1. Nb5S8 (C2/m): r2SCAN+rVV10 mean Bader charge (Nb) 1.55 e, mean Bader charge (S) -0.97 e
2. Al3CuCa3 (C2/m): r2SCAN meta-GGA mean Bader charge (Ca) 1.32 e, mean Bader charge (Cu) -1.99 e, mean Bader charge (Al) -0.66 e
3. PdNi4Mo (F-43m): r2SCAN meta-GGA mean Bader charge (Mo) 0.95 e, mean Bader charge (Ni) -0.14 e, mean Bader charge (Pd) -0.38 e
4. Pt9PdZr2 (P4/mmm): r2SCAN meta-GGA mean Bader charge (Zr) 1.95 e, mean Bader charge (Pd) 0.12 e, mean Bader charge (Pt) -0.45 e
5. ZnSrP (Pnma): r2SCAN meta-GGA mean Bader charge (Sr) 1.43 e, mean Bader charge (Zn) 0.08 e, mean Bader charge (P) -1.50 e
6. C13H8O3S (C2/c): r2SCAN+rVV10 mean Bader charge (C) 0.03 e, mean Bader charge (H) 0.10 e, mean Bader charge (O) -1.29 e, mean Bader charge (S) 2.66 e
7. SnIn3Pt4Y2 (P-4m2): r2SCAN meta-GGA mean Bader charge (Y) 1.82 e, mean Bader charge (Pt) -1.30 e, mean Bader charge (In) 0.42 e, mean Bader charge (Sn) 0.29 e
8. KWO2F3 (Imma): r2SCAN meta-GGA mean Bader charge (K) 0.93 e, mean Bader charge (W) 3.15 e, mean Bader charge (O) -0.95 e, mean Bader charge (F) -0.72 e
9. CuRb2Cs3Sb2 (R-3m): r2SCAN+rVV10 mean Bader charge (Cs) 0.64 e, mean Bader charge (Rb) 0.72 e, mean Bader charge (Cu) -0.38 e, mean Bader charge (Sb) -1.49 e
10. Ga3Pt4MnLa2 (P-4m2): r2SCAN meta-GGA mean Bader charge (La) 1.65 e, mean Bader charge (Mn) 0.76 e, mean Bader charge (Pt) -1.29 e, mean Bader charge (Ga) 0.38 e
11. C5H8O4 (C2/c): r2SCAN+rVV10 mean Bader charge (C) 0.67 e, mean Bader charge (H) 0.20 e, mean Bader charge (O) -1.25 e
12. MoK2As2O9 (P21/c): r2SCAN meta-GGA mean Bader charge (K) 0.90 e, mean Bader charge (Mo) 2.83 e, mean Bader charge (As) 2.80 e, mean Bader charge (O) -1.14 e
13. strontium nickel molybdate (Sr2NiMoO6) (P21/c): r2SCAN+U mean Bader charge (Sr) 1.64 e, mean Bader charge (Ni) 1.38 e, mean Bader charge (Mo) 2.88 e, mean Bader charge (O) -1.26 e
14. Cs2GeP2 (Ibam): r2SCAN+rVV10 mean Bader charge (Cs) 0.75 e, mean Bader charge (Ge) 0.66 e, mean Bader charge (P) -1.07 e
15. SnAuPdY (F-43m): r2SCAN meta-GGA mean Bader charge (Y) 1.75 e, mean Bader charge (Pd) -0.84 e, mean Bader charge (Au) -1.07 e, mean Bader charge (Sn) 0.17 e
16. CaSe2 (Pa-3): r2SCAN+rVV10 mean Bader charge (Ca) 1.51 e, mean Bader charge (Se) -0.75 e
17. C15H17NO2S (P-1): r2SCAN+rVV10 mean Bader charge (C) -0.01 e, mean Bader charge (H) 0.07 e, mean Bader charge (O) -1.39 e, mean Bader charge (N) -1.40 e, mean Bader charge (S) 3.13 e
18. Sn3AuAg (C2/c): r2SCAN meta-GGA mean Bader charge (Ag) -0.23 e, mean Bader charge (Au) -0.87 e, mean Bader charge (Sn) 0.37 e
19. ZnPt2Pd2 (Immm): r2SCAN meta-GGA mean Bader charge (Pd) 0.03 e, mean Bader charge (Pt) -0.38 e, mean Bader charge (Zn) 0.70 e
20. VWIr6 (P-6m2): r2SCAN meta-GGA mean Bader charge (V) 1.40 e, mean Bader charge (W) 1.35 e, mean Bader charge (Ir) -0.46 e
21. Ga2CuRh4Mg (P4/mmm): r2SCAN meta-GGA mean Bader charge (Mg) 1.61 e, mean Bader charge (Rh) -0.73 e, mean Bader charge (Cu) 0.22 e, mean Bader charge (Ga) 0.54 e
22. Cs3AsO3S (P21/m): r2SCAN+rVV10 mean Bader charge (Cs) 0.84 e, mean Bader charge (As) 2.39 e, mean Bader charge (O) -1.30 e, mean Bader charge (S) -1.03 e
23. Al4PdRh3 (P4/mmm): r2SCAN meta-GGA mean Bader charge (Rh) -2.15 e, mean Bader charge (Pd) -1.65 e, mean Bader charge (Al) 2.02 e
24. ZnPdNiHf (I-4m2): r2SCAN meta-GGA mean Bader charge (Hf) 1.63 e, mean Bader charge (Ni) -0.57 e, mean Bader charge (Pd) -1.01 e, mean Bader charge (Zn) -0.04 e